Relaxed structures from a DFT study of these cases:
- HfCl4 adsorbed on a full inhibitor layer of thiophene (bound by thiophene → C4H3S* + ½ H2; 4.7 per nm²) on bare Cu(111)
- the reaction HfCl4 → HfCl3* + Cl* at a full inhibitor layer of thiophene (bound by thiophene → C4H3S* + ½ H2; 4.7 per nm²) on bare Cu(111)
- HfCl4 adsorbed on a full inhibitor layer of thiophene (bound by thiophene → C4H3S* + ½ H2; 4.7 per nm²), less one molecule per cell, on bare Cu(111)
- the reaction HfCl4 → HfCl3* + Cl* at a full inhibitor layer of thiophene (bound by thiophene → C4H3S* + ½ H2; 4.7 per nm²), less one molecule per cell, on bare Cu(111)

They can include metastable forms and reference structures, such as a clean host or a free molecule. Learned potentials proposed many of the starting structures, and made any amorphous part.

A slab (C24Cl4Cu108H18HfS6), relaxed in r2SCAN+rVV10 with the first 54 atoms held:
161
Lattice="13.0813 0 0 -6.5407 11.3288 0 0 0 27.5" pbc="T T F"
Cu 2.907 0 6
Cu 7.267 0 6
Cu 11.628 0 6
Cu 0.727 1.259 6
Cu 5.087 1.259 6
Cu 9.448 1.259 6
Cu -1.454 2.518 6
Cu 2.907 2.518 6
Cu 7.267 2.518 6
Cu 0.727 3.776 6
Cu 5.087 3.776 6
Cu 9.448 3.776 6
Cu -1.454 5.035 6
Cu 2.907 5.035 6
Cu 7.267 5.035 6
Cu -3.634 6.294 6
Cu 0.727 6.294 6
Cu 5.087 6.294 6
Cu -1.454 7.553 6
Cu 2.907 7.553 6
Cu 7.267 7.553 6
Cu -3.634 8.811 6
Cu 0.727 8.811 6
Cu 5.087 8.811 6
Cu -5.814 10.07 6
Cu -1.453 10.07 6
Cu 2.907 10.07 6
Cu 1.454 0 8.055
Cu 5.814 0 8.055
Cu 10.174 0 8.055
Cu -0.727 1.259 8.055
Cu 3.634 1.259 8.055
Cu 7.994 1.259 8.055
Cu 1.454 2.518 8.055
Cu 5.814 2.518 8.055
Cu 10.174 2.518 8.055
Cu -0.727 3.776 8.055
Cu 3.634 3.776 8.055
Cu 7.994 3.776 8.055
Cu -2.907 5.035 8.055
Cu 1.454 5.035 8.055
Cu 5.814 5.035 8.055
Cu -0.727 6.294 8.055
Cu 3.634 6.294 8.055
Cu 7.994 6.294 8.055
Cu -2.907 7.553 8.055
Cu 1.454 7.553 8.055
Cu 5.814 7.553 8.055
Cu -5.087 8.811 8.055
Cu -0.727 8.811 8.055
Cu 3.634 8.811 8.055
Cu -2.907 10.07 8.055
Cu 1.454 10.07 8.055
Cu 5.814 10.07 8.055
Cu 4.349 -0.001 10.087
Cu 8.722 0.003 10.111
Cu 13.051 0.001 10.115
Cu 6.523 1.24 10.085
Cu 10.884 1.247 10.11
Cu 2.167 1.268 10.111
Cu 0.004 2.511 10.123
Cu 4.349 2.51 10.082
Cu 8.735 2.481 10.125
Cu 6.534 3.754 10.074
Cu 10.878 3.77 10.093
Cu 0.021 5.031 10.14
Cu 4.37 5.044 10.124
Cu 8.738 5.013 10.112
Cu -2.183 6.297 10.105
Cu 2.159 6.293 10.092
Cu 6.539 6.276 10.082
Cu -0.027 7.545 10.12
Cu 4.351 7.526 10.107
Cu 8.695 7.525 10.115
Cu -2.192 8.804 10.06
Cu 2.181 8.818 10.121
Cu 6.538 8.784 10.081
Cu -4.367 10.04 10.088
Cu 0.011 10.018 10.113
Cu 4.358 10.056 10.087
Cu 2.178 3.748 10.151
Cu -1.454 2.532 12.074
Cu 7.221 2.468 12.076
Cu 5.101 3.788 12.117
Cu -1.466 5.026 12.078
Cu 7.26 4.975 12.065
Cu 2.917 5.063 12.082
Cu 9.409 6.232 12.148
Cu 2.946 7.572 12.121
Cu -3.672 8.792 12.135
Cu 5.072 8.826 12.087
Cu 7.244 10.037 12.065
Cu -1.449 10.095 12.081
Cu -3.649 11.283 12.062
Cu 0.688 11.3 12.091
Cu 0.719 1.233 12.157
Cu 5.076 1.252 12.157
Cu 2.959 2.498 12.22
Cu 9.423 3.726 12.22
Cu 0.734 3.767 12.221
Cu 0.66 6.317 12.199
Cu 7.257 7.506 12.177
Cu -1.49 7.65 12.153
Cu 2.914 10.08 12.159
Cu 5.061 11.317 12.186
Cu 9.421 1.253 12.3
Cu 5.13 6.3 12.253
Cu 0.758 8.789 12.251
C 10.099 0.17 13.847
C -2.669 7.979 13.764
C 4.017 2.28 13.904
C 6.323 7.133 13.879
C 1.05 7.353 13.863
C 9.217 3.295 14.093
Cl 1.293 0.431 14.396
S -2.751 6.367 14.426
H 4.312 0.193 14.524
H 11.867 1.291 14.451
S 2.557 6.73 14.514
Cl 0.675 3.656 14.647
H 6.867 5.166 14.646
H -3.328 9.903 14.572
C 11.126 0.548 14.714
S 7.736 2.687 14.748
S 5.79 8.589 14.678
C -3.223 8.838 14.717
S 2.514 10.413 14.739
C 4.397 1.236 14.797
S 4.284 3.8 14.783
H -0.616 8.361 14.829
C 6.484 6.157 14.863
C 0.353 7.897 14.94
H -1.955 3.775 15.009
C 10.105 3.446 15.147
Hf 2.365 2.257 15.805
C -3.521 6.849 15.883
C -3.7 8.205 15.89
C 4.544 11.288 15.996
C 4.877 1.645 16.065
C 2.225 7.193 16.126
C 4.821 3.011 16.243
C 6.146 6.568 16.171
C 1 7.802 16.192
C 5.733 7.876 16.23
C 3.467 10.458 16.159
C 8.295 2.654 16.374
C 9.591 3.094 16.418
H 9.315 6.123 16.643
H -4.161 8.749 16.706
H 11.814 0.164 16.771
H 5.172 0.95 16.84
H 2.905 6.943 16.925
H 6.244 5.937 17.046
H 3.17 9.899 17.034
H 5.068 3.578 17.126
H 0.559 8.151 17.118
H 5.451 8.452 17.098
H 7.674 2.311 17.187
H 10.168 3.151 17.333
Cl 2.191 0.538 17.457
Cl 2.065 3.86 17.565

A slab (C24Cl4Cu108H18HfS6), relaxed in r2SCAN+rVV10 with the first 54 atoms held:
161
Lattice="13.0813 0 0 -6.5407 11.3288 0 0 0 27.5" pbc="T T F"
Cu 2.907 0 6
Cu 7.267 0 6
Cu 11.628 0 6
Cu 0.727 1.259 6
Cu 5.087 1.259 6
Cu 9.448 1.259 6
Cu -1.454 2.518 6
Cu 2.907 2.518 6
Cu 7.267 2.518 6
Cu 0.727 3.776 6
Cu 5.087 3.776 6
Cu 9.448 3.776 6
Cu -1.454 5.035 6
Cu 2.907 5.035 6
Cu 7.267 5.035 6
Cu -3.634 6.294 6
Cu 0.727 6.294 6
Cu 5.087 6.294 6
Cu -1.454 7.553 6
Cu 2.907 7.553 6
Cu 7.267 7.553 6
Cu -3.634 8.811 6
Cu 0.727 8.811 6
Cu 5.087 8.811 6
Cu -5.814 10.07 6
Cu -1.453 10.07 6
Cu 2.907 10.07 6
Cu 1.454 0 8.055
Cu 5.814 0 8.055
Cu 10.174 0 8.055
Cu -0.727 1.259 8.055
Cu 3.634 1.259 8.055
Cu 7.994 1.259 8.055
Cu 1.454 2.518 8.055
Cu 5.814 2.518 8.055
Cu 10.174 2.518 8.055
Cu -0.727 3.776 8.055
Cu 3.634 3.776 8.055
Cu 7.994 3.776 8.055
Cu -2.907 5.035 8.055
Cu 1.454 5.035 8.055
Cu 5.814 5.035 8.055
Cu -0.727 6.294 8.055
Cu 3.634 6.294 8.055
Cu 7.994 6.294 8.055
Cu -2.907 7.553 8.055
Cu 1.454 7.553 8.055
Cu 5.814 7.553 8.055
Cu -5.087 8.811 8.055
Cu -0.727 8.811 8.055
Cu 3.634 8.811 8.055
Cu -2.907 10.07 8.055
Cu 1.454 10.07 8.055
Cu 5.814 10.07 8.055
Cu -0.003 0.005 10.078
Cu 2.184 1.284 10.135
Cu 6.539 1.259 10.08
Cu 10.878 1.258 10.092
Cu 0.003 2.508 10.114
Cu 4.34 2.517 10.089
Cu 8.725 2.483 10.134
Cu 2.176 3.755 10.129
Cu 6.546 3.764 10.108
Cu 10.881 3.767 10.102
Cu 0.026 5.037 10.12
Cu 4.377 5.047 10.114
Cu 8.718 5.012 10.068
Cu -2.168 6.301 10.078
Cu 2.169 6.297 10.078
Cu 6.555 6.255 10.117
Cu -0.021 7.537 10.132
Cu 4.346 7.534 10.097
Cu 8.69 7.552 10.114
Cu -2.19 8.798 10.091
Cu 6.525 8.787 10.082
Cu -0.016 10.012 10.141
Cu -4.36 10.058 10.094
Cu 4.338 10.051 10.1
Cu -2.186 11.306 10.093
Cu 2.169 11.317 10.093
Cu 2.174 8.828 10.151
Cu 9.455 6.264 12.028
Cu 2.897 0.011 12.096
Cu 11.645 0.001 12.056
Cu 5.077 1.238 12.077
Cu 7.238 2.437 12.145
Cu 11.619 2.511 12.102
Cu 5.1 3.778 12.1
Cu -1.455 5.047 12.059
Cu 2.924 5.06 12.07
Cu 2.931 7.528 12.123
Cu 5.037 8.83 12.107
Cu 7.248 10.055 12.053
Cu 0.656 11.287 12.073
Cu 0.724 1.236 12.163
Cu 9.43 1.223 12.227
Cu 9.463 3.735 12.181
Cu 0.712 3.776 12.166
Cu 7.329 4.997 12.194
Cu 0.744 6.286 12.208
Cu 5.117 6.304 12.207
Cu 7.262 7.504 12.183
Cu -1.518 7.555 12.205
Cu -3.687 8.834 12.157
Cu -1.516 10.075 12.186
Cu 2.902 10.128 12.249
Cu 2.949 2.551 12.27
Cu 0.73 8.767 12.25
C 8.214 4.244 13.813
C 6.093 7.312 13.826
C -2.199 8.549 13.795
C 9.536 0.17 13.924
C 1.154 7.588 13.859
C 3.383 2.879 14.141
H -3.002 5.21 14.412
Cl 1.151 0.457 14.5
H 11.593 0.588 14.511
S 5.993 8.923 14.492
H -0.584 9.851 14.471
Cl -0.237 3.397 14.568
H -0.648 6.616 14.612
S 2.673 7.967 14.643
S -3.692 8.068 14.586
S 7.174 3.115 14.654
C 9.292 4.508 14.664
C -1.582 9.475 14.651
C 10.594 0.31 14.828
H 5.98 5.354 14.768
C 0.363 6.939 14.817
H 4.233 1.038 14.943
S 3.003 4.424 14.881
C 5.932 6.426 14.891
S 1.586 11.107 14.871
C 3.943 2.064 15.141
C -2.301 9.785 15.826
C 9.272 3.821 15.902
C -3.484 9.103 15.93
Hf 1.576 2.411 15.963
C 8.171 3.026 16.049
C 0.954 6.782 16.087
C 2.231 7.282 16.146
C 5.734 8.401 16.103
C 10.273 0.083 16.181
C 5.737 7.03 16.152
C 4.084 2.674 16.419
C 2.408 11.094 16.363
C 3.573 3.956 16.459
H -1.952 10.472 16.589
H 10.045 3.921 16.653
H -4.223 9.155 16.714
H 7.907 2.402 16.889
H 0.452 6.322 16.926
H 5.638 9.111 16.911
H 10.987 0.167 16.991
H 2.899 7.341 16.992
H 5.633 6.468 17.073
H 4.479 2.168 17.29
H 3.512 4.625 17.302
H 1.897 10.858 17.285
Cl 1.885 0.701 17.615
Cl 0.567 3.695 17.712

A slab (C24Cu108H18S6), relaxed in r2SCAN+rVV10 with the first 54 atoms held:
156
Lattice="13.0813 0 0 -6.5407 11.3288 0 0 0 25" pbc="T T F"
Cu 2.907 0 6
Cu 7.267 0 6
Cu 11.628 0 6
Cu 0.727 1.259 6
Cu 5.087 1.259 6
Cu 9.448 1.259 6
Cu -1.454 2.518 6
Cu 2.907 2.518 6
Cu 7.267 2.518 6
Cu 0.727 3.776 6
Cu 5.087 3.776 6
Cu 9.448 3.776 6
Cu -1.454 5.035 6
Cu 2.907 5.035 6
Cu 7.267 5.035 6
Cu -3.634 6.294 6
Cu 0.727 6.294 6
Cu 5.087 6.294 6
Cu -1.454 7.553 6
Cu 2.907 7.553 6
Cu 7.267 7.553 6
Cu -3.634 8.811 6
Cu 0.727 8.811 6
Cu 5.087 8.811 6
Cu -5.814 10.07 6
Cu -1.453 10.07 6
Cu 2.907 10.07 6
Cu 1.454 0 8.056
Cu 5.814 0 8.056
Cu 10.174 0 8.056
Cu -0.727 1.259 8.056
Cu 3.634 1.259 8.056
Cu 7.994 1.259 8.056
Cu 1.454 2.518 8.056
Cu 5.814 2.518 8.056
Cu 10.174 2.518 8.056
Cu -0.727 3.776 8.056
Cu 3.634 3.776 8.056
Cu 7.994 3.776 8.056
Cu -2.907 5.035 8.056
Cu 1.454 5.035 8.056
Cu 5.814 5.035 8.056
Cu -0.727 6.294 8.056
Cu 3.634 6.294 8.056
Cu 7.994 6.294 8.056
Cu -2.907 7.553 8.056
Cu 1.454 7.553 8.056
Cu 5.814 7.553 8.056
Cu -5.087 8.811 8.056
Cu -0.727 8.811 8.056
Cu 3.634 8.811 8.056
Cu -2.907 10.07 8.056
Cu 1.454 10.07 8.056
Cu 5.814 10.07 8.056
Cu 8.738 0.002 10.096
Cu 10.898 1.247 10.083
Cu 2.183 1.273 10.079
Cu 6.556 1.26 10.077
Cu -0.028 2.515 10.078
Cu 4.353 2.508 10.09
Cu 8.731 2.503 10.132
Cu 2.179 3.76 10.101
Cu 10.868 3.772 10.111
Cu 4.36 5.01 10.117
Cu 8.715 5.017 10.073
Cu 0.01 5.057 10.098
Cu -2.176 6.313 10.094
Cu 2.178 6.27 10.109
Cu 6.555 6.266 10.126
Cu -0.022 7.541 10.135
Cu 4.345 7.542 10.099
Cu 8.684 7.562 10.119
Cu -2.189 8.803 10.105
Cu 2.167 8.792 10.094
Cu 6.527 8.797 10.085
Cu -0.003 10.02 10.143
Cu 4.381 10.046 10.141
Cu -4.368 10.054 10.083
Cu -2.175 11.296 10.089
Cu 6.506 11.325 10.1
Cu 6.521 3.767 10.157
Cu 5.136 1.202 12.04
Cu 9.431 6.317 12.037
Cu 2.879 0.014 12.062
Cu 0.717 1.277 12.075
Cu -1.472 2.552 12.121
Cu 0.678 3.771 12.085
Cu 2.864 4.999 12.149
Cu -1.457 5.056 12.082
Cu 5.075 6.243 12.09
Cu 2.926 7.496 12.141
Cu 2.91 10.038 12.081
Cu -5.828 10.129 12.08
Cu 0.763 11.291 12.09
Cu 11.616 0.009 12.231
Cu 9.514 1.263 12.206
Cu 7.296 2.425 12.159
Cu 2.877 2.472 12.174
Cu 5.094 3.708 12.23
Cu 9.442 3.797 12.203
Cu 7.298 5.037 12.205
Cu 0.721 6.272 12.208
Cu -1.512 7.57 12.235
Cu 7.238 7.589 12.207
Cu 0.757 8.763 12.233
Cu 5.083 8.756 12.203
Cu -3.696 8.864 12.153
Cu -1.476 10.085 12.197
C 3.997 3.287 13.813
C 8.19 4.351 13.841
C -1.971 8.674 13.833
C 10.779 1.009 13.871
C 1.192 7.645 13.861
C 6.131 7.981 13.859
H 4.013 1.138 14.261
H -0.475 2.097 14.4
H -3.098 5.461 14.406
H -0.278 9.922 14.447
C 3.579 2.114 14.463
H 5.98 5.901 14.506
S 3.196 4.618 14.613
H -0.552 6.534 14.563
S -3.542 8.434 14.578
C -1.321 9.664 14.592
C 11.744 1.532 14.745
S 7.242 3.157 14.711
C 9.261 4.696 14.673
S 2.664 8.111 14.681
C 0.441 6.903 14.785
C 5.997 6.948 14.789
S 6.152 9.479 14.756
S 9.623 0.155 14.861
C 2.637 2.306 15.51
C 2.31 3.617 15.698
C -2.082 10.206 15.66
C -3.324 9.647 15.773
C 9.317 4.009 15.908
C 11.552 1.228 16.108
H 2.23 1.492 16.098
C 8.285 3.126 16.069
C 1.036 6.737 16.052
C 2.268 7.333 16.149
C 5.921 7.358 16.136
C 10.427 0.473 16.331
C 5.984 8.722 16.282
H -1.707 10.968 16.332
H 1.639 4.048 16.424
H -4.093 9.842 16.505
H 10.086 4.172 16.652
H -0.86 1.556 16.895
H 8.079 2.489 16.915
H 0.555 6.221 16.875
H 5.823 6.668 16.965
H 2.936 7.375 16.996
H 5.922 9.305 17.189
H 10.041 0.111 17.273

A slab (C24Cu108H18S6), relaxed in r2SCAN+rVV10 with the first 54 atoms held:
156
Lattice="13.0813 0 0 -6.5407 11.3288 0 0 0 25" pbc="T T F"
Cu 2.907 0 6
Cu 7.267 0 6
Cu 11.628 0 6
Cu 0.727 1.259 6
Cu 5.087 1.259 6
Cu 9.448 1.259 6
Cu -1.454 2.518 6
Cu 2.907 2.518 6
Cu 7.267 2.518 6
Cu 0.727 3.776 6
Cu 5.087 3.776 6
Cu 9.448 3.776 6
Cu -1.454 5.035 6
Cu 2.907 5.035 6
Cu 7.267 5.035 6
Cu -3.634 6.294 6
Cu 0.727 6.294 6
Cu 5.087 6.294 6
Cu -1.454 7.553 6
Cu 2.907 7.553 6
Cu 7.267 7.553 6
Cu -3.634 8.811 6
Cu 0.727 8.811 6
Cu 5.087 8.811 6
Cu -5.814 10.07 6
Cu -1.453 10.07 6
Cu 2.907 10.07 6
Cu 1.454 0 8.056
Cu 5.814 0 8.056
Cu 10.174 0 8.056
Cu -0.727 1.259 8.056
Cu 3.634 1.259 8.056
Cu 7.994 1.259 8.056
Cu 1.454 2.518 8.056
Cu 5.814 2.518 8.056
Cu 10.174 2.518 8.056
Cu -0.727 3.776 8.056
Cu 3.634 3.776 8.056
Cu 7.994 3.776 8.056
Cu -2.907 5.035 8.056
Cu 1.454 5.035 8.056
Cu 5.814 5.035 8.056
Cu -0.727 6.294 8.056
Cu 3.634 6.294 8.056
Cu 7.994 6.294 8.056
Cu -2.907 7.553 8.056
Cu 1.454 7.553 8.056
Cu 5.814 7.553 8.056
Cu -5.087 8.811 8.056
Cu -0.727 8.811 8.056
Cu 3.634 8.811 8.056
Cu -2.907 10.07 8.056
Cu 1.454 10.07 8.056
Cu 5.814 10.07 8.056
Cu 2.202 1.249 10.143
Cu 6.538 1.249 10.059
Cu 10.877 1.253 10.091
Cu -0.002 2.511 10.069
Cu 4.347 2.522 10.075
Cu 8.732 2.495 10.137
Cu 2.181 3.765 10.094
Cu 6.511 3.781 10.138
Cu 10.872 3.767 10.105
Cu 0.016 5.046 10.107
Cu 4.367 5.048 10.135
Cu 8.704 5.013 10.072
Cu -2.181 6.275 10.062
Cu 2.178 6.279 10.113
Cu 6.55 6.256 10.138
Cu 0.012 7.542 10.077
Cu 4.36 7.539 10.102
Cu 8.683 7.548 10.13
Cu -2.192 8.81 10.096
Cu 6.529 8.785 10.099
Cu -0.024 10.025 10.149
Cu 4.342 10.049 10.107
Cu -4.359 10.06 10.102
Cu -2.196 11.308 10.085
Cu 2.175 11.321 10.09
Cu 6.532 11.322 10.068
Cu 2.173 8.836 10.159
Cu 5.092 1.253 12.026
Cu -3.599 6.269 12.049
Cu -1.481 7.521 12.044
Cu 11.661 0.015 12.069
Cu 0.708 1.266 12.101
Cu -1.446 2.519 12.097
Cu 7.226 2.457 12.083
Cu 0.702 3.763 12.101
Cu -1.439 5.013 12.095
Cu 2.91 5.05 12.145
Cu 2.93 7.546 12.107
Cu 5.044 8.838 12.138
Cu 7.249 10.087 12.061
Cu 0.674 11.31 12.075
Cu 2.888 0.011 12.219
Cu 9.432 1.242 12.231
Cu 2.904 2.5 12.178
Cu 5.051 3.777 12.213
Cu 9.478 3.773 12.217
Cu 7.337 4.951 12.235
Cu 0.718 6.285 12.2
Cu 5.112 6.302 12.211
Cu 7.264 7.509 12.216
Cu -3.655 8.752 12.16
Cu 0.663 8.778 12.244
Cu -1.502 10.053 12.21
Cu 2.906 10.122 12.248
C 3.598 3.288 13.844
C 6.133 7.325 13.847
C 0.726 7.55 13.848
C -2.911 10.543 13.844
C 9.598 0.064 13.902
C 8.561 4.547 13.878
H -3.697 6.506 14.398
H 5.511 0.123 14.453
H 11.614 0.692 14.473
H 5.422 2.308 14.516
H -1.214 6.818 14.536
S 5.716 8.884 14.538
S -3.909 9.323 14.611
S 2.36 4.169 14.708
H 5.983 5.302 14.659
C 9.046 5.533 14.746
S 2.252 7.75 14.666
C -1.784 10.706 14.655
C 10.613 0.423 14.8
C 4.548 2.888 14.784
C 5.798 6.36 14.801
C -0.179 7.033 14.781
S 8.108 3.19 14.869
S 1.638 11.074 14.857
C -1.729 9.867 15.794
C -2.814 9.043 15.904
C 5.237 6.867 15.996
C 5.111 8.232 16.002
C 4.283 3.286 16.112
C 9.031 5.196 16.112
C 0.355 6.816 16.069
C 10.241 0.436 16.159
C 3.119 3.998 16.232
C 1.683 7.155 16.162
C 8.535 3.934 16.34
C 8.926 0.084 16.352
H -0.91 9.871 16.504
H -3.038 8.331 16.683
H 4.952 6.233 16.827
H 4.735 8.878 16.781
H 4.926 3.041 16.949
H 9.369 5.854 16.903
H -0.223 6.429 16.901
H 10.916 0.701 16.964
H 2.33 7.105 17.024
H 2.667 4.4 17.127
H 8.429 3.418 17.283
H 1.848 11.324 17.285

A slab (C24Cl4Cu108H18HfS6), relaxed in r2SCAN+rVV10 with the first 54 atoms held:
161
Lattice="13.0813 0 0 -6.5407 11.3288 0 0 0 27.5" pbc="T T F"
Cu 2.907 0 6
Cu 7.267 0 6
Cu 11.628 0 6
Cu 0.727 1.259 6
Cu 5.087 1.259 6
Cu 9.448 1.259 6
Cu -1.454 2.518 6
Cu 2.907 2.518 6
Cu 7.267 2.518 6
Cu 0.727 3.776 6
Cu 5.087 3.776 6
Cu 9.448 3.776 6
Cu -1.454 5.035 6
Cu 2.907 5.035 6
Cu 7.267 5.035 6
Cu -3.634 6.294 6
Cu 0.727 6.294 6
Cu 5.087 6.294 6
Cu -1.454 7.553 6
Cu 2.907 7.553 6
Cu 7.267 7.553 6
Cu -3.634 8.811 6
Cu 0.727 8.811 6
Cu 5.087 8.811 6
Cu -5.814 10.07 6
Cu -1.453 10.07 6
Cu 2.907 10.07 6
Cu 1.454 0 8.055
Cu 5.814 0 8.055
Cu 10.174 0 8.055
Cu -0.727 1.259 8.055
Cu 3.634 1.259 8.055
Cu 7.994 1.259 8.055
Cu 1.454 2.518 8.055
Cu 5.814 2.518 8.055
Cu 10.174 2.518 8.055
Cu -0.727 3.776 8.055
Cu 3.634 3.776 8.055
Cu 7.994 3.776 8.055
Cu -2.907 5.035 8.055
Cu 1.454 5.035 8.055
Cu 5.814 5.035 8.055
Cu -0.727 6.294 8.055
Cu 3.634 6.294 8.055
Cu 7.994 6.294 8.055
Cu -2.907 7.553 8.055
Cu 1.454 7.553 8.055
Cu 5.814 7.553 8.055
Cu -5.087 8.811 8.055
Cu -0.727 8.811 8.055
Cu 3.634 8.811 8.055
Cu -2.907 10.07 8.055
Cu 1.454 10.07 8.055
Cu 5.814 10.07 8.055
Cu 8.724 0.001 10.097
Cu 6.531 1.24 10.079
Cu 2.17 1.275 10.098
Cu 10.896 1.267 10.138
Cu -0.01 2.521 10.089
Cu 4.352 2.507 10.09
Cu 8.736 2.491 10.138
Cu 2.2 3.749 10.124
Cu 6.539 3.754 10.076
Cu 10.877 3.771 10.14
Cu 0.004 5.043 10.116
Cu 4.382 5.049 10.115
Cu 8.736 5.007 10.12
Cu -2.178 6.283 10.141
Cu 2.158 6.29 10.093
Cu 6.546 6.276 10.09
Cu -0.033 7.547 10.12
Cu 4.356 7.528 10.106
Cu 8.694 7.521 10.121
Cu -2.198 8.799 10.059
Cu 2.178 8.816 10.122
Cu 6.541 8.783 10.087
Cu -4.37 10.039 10.077
Cu 0.009 10.017 10.11
Cu 4.358 10.058 10.093
Cu -2.189 11.323 10.074
Cu 6.504 11.328 10.106
Cu -3.66 11.293 12.042
Cu 0.73 1.222 12.103
Cu 5.072 1.235 12.131
Cu -1.434 2.518 12.139
Cu 7.201 2.46 12.086
Cu 0.842 3.776 12.092
Cu 5.084 3.778 12.111
Cu -1.461 5.043 12.148
Cu 7.249 4.97 12.077
Cu 2.947 5.062 12.079
Cu 2.95 7.569 12.116
Cu -3.698 8.813 12.124
Cu 5.076 8.826 12.095
Cu -1.458 10.093 12.074
Cu 7.243 10.067 12.078
Cu 0.686 11.293 12.084
Cu 9.416 1.239 12.247
Cu 9.401 6.226 12.16
Cu 0.67 6.34 12.176
Cu 7.246 7.51 12.195
Cu -1.508 7.659 12.175
Cu 0.752 8.791 12.25
Cu 2.921 10.073 12.156
Cu 5.073 11.317 12.205
Cu 2.955 2.456 12.267
Cu 9.389 3.723 12.291
Cu 5.123 6.295 12.25
C 9.989 0.188 13.842
C -2.695 8.086 13.769
C 6.265 7.175 13.884
C 0.983 7.361 13.872
C 3.852 2.23 14.005
Cl -0.323 3.732 14.004
C 9.045 3.424 14.188
H 4.457 0.172 14.493
H 11.698 1.344 14.534
S -2.891 6.5 14.458
S 2.478 6.71 14.515
H -3.325 10.054 14.482
H 6.684 5.173 14.643
S 7.58 2.663 14.71
S 5.744 8.638 14.684
C -3.276 8.99 14.663
S 2.363 10.431 14.687
C 10.949 0.6 14.766
C 4.419 1.204 14.82
H -0.669 8.382 14.846
S 4.021 3.737 14.932
C 6.333 6.176 14.858
Cl 1.08 0.42 15.032
C 0.29 7.898 14.954
C 9.802 3.656 15.325
H -2.293 4.09 15.298
C -3.737 7.047 15.849
C -3.857 8.408 15.817
C 10.827 0.04 16.056
C 4.933 1.607 16.067
Hf 2.432 1.987 16.145
C 2.15 7.156 16.134
C 5.948 6.582 16.156
C 0.932 7.778 16.206
C 5.585 7.904 16.219
C 3.219 10.519 16.167
C 4.705 2.953 16.345
C 7.987 2.664 16.384
C 9.217 3.238 16.543
H 9.015 6.351 16.605
H -4.347 8.989 16.59
H 5.376 0.918 16.773
H 11.496 0.278 16.875
H 2.832 6.901 16.931
H 5.98 5.932 17.023
H 2.878 9.969 17.031
H 7.345 2.243 17.139
Cl 1.205 3.725 17.103
H 0.494 8.123 17.135
H 5.278 8.478 17.08
H 5.024 3.511 17.212
H 9.705 3.342 17.505
Cl 2.706 0.675 18.074
